* Na2NiO2 in Cmc21, at 300 K: r2SCAN+U lattice thermal conductivity along the a axis within a single 100 nm grain 18 W/(m·K), lattice contribution to the thermal conductivity along b within one grain of size 100 nm 3.4 W/(m·K), intragranular κ_lat along the c axis (grain size 100 nm) 3.0 W/(m·K)
* Ba3Sc2TeO9 in P63mc, No. 186, at 600 K: DFT (r2SCAN) lattice thermal conductivity along the a axis within a single 100 nm grain 1.5 W/(m·K), lattice contribution to the thermal conductivity along b within one grain of size 100 nm 1.5 W/(m·K), intragranular κ_lat along the c axis (grain size 100 nm) 1.1 W/(m·K)